According to DFT-PBEsol, grain boundary diffusion of Ti along the Σ5 (310)[001] symmetric tilt grain boundary in fcc Ir (remark: the same calculation in r2SCAN missed its lab check) has a migration energy of the Ti–vacancy pair on Ir sites along [001] of 1.68 eV, a migration energy of the Ti–vacancy pair on Ir sites along [1-30] of 2.05 eV and an activation energy for migration of the Ti interstitial or interstitialcy along [001] of 0.98 eV.